## AlB2N3 (Cc), (010) surface, 12.1 Å film
PBEsol results
surface energy: 2.2 J/m²

## (11-20)-oriented Hg2STe surface (R3m), 8.8-Å-thick slab
r2SCAN+D4 results
remark: doubtful: it includes the strain energy of another functional's geometry
surface energy: 0.2 J/m²

## (100)-oriented molybdenum diphosphide surface (C2/m), 7.4-Å-thick slab
LDA results
remark: doubtful: it includes the strain energy of another functional's geometry
surface energy: 1.9 J/m²

## (001)-oriented NaCl-type gallium nitride surface, 12.7-Å-thick slab
PBE results
remark: doubtful: it includes the strain energy of another functional's geometry
surface energy: 0.8 J/m²

## (110)-oriented LiSc2Pt surface (Fm-3m), 9.2-Å-thick slab
r2SCAN+rVV10 results
remark: doubtful: it includes the strain energy of another functional's geometry
surface energy: 1.5 J/m²

## (110)-oriented MgZrRuGa surface (F-43m), 6.8-Å-thick slab
PBEsol results
surface energy: 1.6 J/m²

## (0001)-oriented InAu3O2 surface (R-3m), 6.8-Å-thick slab
SevenNet-l3i5 (machine-learned potential) results
surface energy: 0.1 J/m²

## (11-20)-oriented LaAgO2 surface (P6_3/mmc), 7.7-Å-thick slab
PBE+D3(BJ) results
remark: doubtful: it includes the strain energy of another functional's geometry
surface energy: 1.0 J/m²

## (11-20)-oriented AlGaO3 surface (R3c), 7.3-Å-thick slab
SevenNet-l3i5 (machine-learned potential) results
surface energy: 1.5 J/m²

## (001)-oriented CoAl5 surface (P2/m), 6.5-Å-thick slab
PBE results
remark: doubtful: it includes the strain energy of another functional's geometry
surface energy: 0.9 J/m²

## (110)-oriented Cr3MnGaAl surface (P4mm), 8.2-Å-thick slab
LDA results
remark: doubtful: it includes the strain energy of another functional's geometry
surface energy: 2.5 J/m²

## (100)-oriented Sc4O3Se2S surface (C2), 13.2-Å-thick slab
LDA results
remark: doubtful: it includes the strain energy of another functional's geometry
surface energy: 0.0 J/m²

## (11-20)-oriented Cd5S3Se2 surface (R3m), 8.5-Å-thick slab
revPBE+D3 results
remark: doubtful: it includes the strain energy of another functional's geometry
surface energy: 0.5 J/m²

## (010)-oriented Mg2Zn3Te5 surface (R3m), 6.6-Å-thick slab
r2SCAN+D4 results
surface energy: 0.4 J/m²

## (110)-oriented Ti2GaAl surface (P4/mmm), 6.0-Å-thick slab
PBEsol results
remark: doubtful: it includes the strain energy of another functional's geometry
surface energy: 1.8 J/m²

## (100)-oriented InGa2As3 surface (Imm2), 4.1-Å-thick slab
PBEsol results
surface energy: 0.5 J/m²

## (010)-oriented Mg3ZnO4 surface (C2/m), 4.5-Å-thick slab
MACE-MPA-0 (machine-learned potential) results
surface energy: 1.9 J/m²

## (11-20)-oriented Ga5P2As3 surface (R3m), 5.9-Å-thick slab
r2SCAN results
surface energy: 0.8 J/m²

## (010)-oriented MnP-type nickel germanide surface, 6.8-Å-thick slab
LDA results
surface energy: 1.8 J/m²

## HfZrO4 (P21/m), (010) surface, 3.6 Å film
SevenNet-0 (machine-learned potential) results
surface energy: 0.8 J/m²

## (010)-oriented silica surface (Cc), 4.4-Å-thick slab
PBE results
surface energy: 0.5 J/m²
experiment: SiO2 (amorphous): mean surface energy 0.26 J/m² (siloxane (Si-O-Si) surface)

## LiGaS2 (Pna21), (100) surface, 9.8 Å film
PBEsol results
surface energy: 0.5 J/m²

## (11-20)-oriented Y2CSe surface (R-3m), 3.7-Å-thick slab
MACE-MPA-0 (machine-learned potential) results
surface energy: 1.0 J/m²

## (100)-oriented PtCuAl4 surface (I422), 6.1-Å-thick slab
PBEsol results
surface energy: 1.6 J/m²

## (111)-oriented cuprite-type silver oxide surface, 8.3-Å-thick slab
SevenNet-l3i5 (machine-learned potential) results
surface energy: 0.4 J/m²

## (11-20)-oriented beta-diniobium nitride surface (P-31m), 10.5-Å-thick slab
PET-MAD-S 1.6 (machine-learned potential) results
surface energy: 3.0 J/m²

## (010)-oriented GST surface (Cm), 6.0-Å-thick slab
r2SCAN results
surface energy: 0.1 J/m²

## (11-20)-oriented PtAu surface (P-6m2), 5.6-Å-thick slab
PBE results
remark: doubtful: it includes the strain energy of another functional's geometry
surface energy: 1.5 J/m²

## (010)-oriented In2GaAl2As5 surface (Cm), 6.2-Å-thick slab
MACE-MPA-0+D3(BJ) (machine-learned potential) results
surface energy: 0.8 J/m²

## (001)-oriented scheelite hafnium germanate surface, 5.3-Å-thick slab
PBE results
surface energy: 0.9 J/m²

## RuPt4 (I4/mmm), (110) surface, 3.9 Å film
PBE results
surface energy: 2.0 J/m²

## (100)-oriented Li2Sn5 surface (P4/mbm), 10.2-Å-thick slab
PBEsol results
surface energy: 0.6 J/m²